r2SCAN run on amorphous InGaZnO_x (In/Ga/Zn molar ratio 1/4/1), Ga atom (bonded to 4 O; 3.65 Å from the defect) at interstitial H (charge +1; as a hydroxyl; nearest metals Ga at 2.4 Å, Ga at 2.4 Å, Ga at 2.7 Å, In at 3.1 Å and Ga at 3.1 Å) (remark: such values missed their lab check; a learned potential made the glass) finished: ⁷¹Ga NMR quadrupolar coupling parameter C_Q = 17.2 MHz, quadrupolar asymmetry parameter ηQ = 0.88
HSE06 on r²SCAN geometries run on amorphous In-Ga mixed oxide with a molar In-to-Ga ratio of 3:1, Ga atom (bonded to 6 O; 2.43 Å from the defect) at interstitial H (charge +1; as a hydroxyl; nearest metals Ga at 2.4 Å, In at 2.6 Å, In at 2.7 Å, In at 2.8 Å and In at 3.1 Å) (remark: such values missed their lab check; a learned potential made the glass) finished: ⁷¹Ga NMR quadrupolar coupling parameter C_Q = 13.3 MHz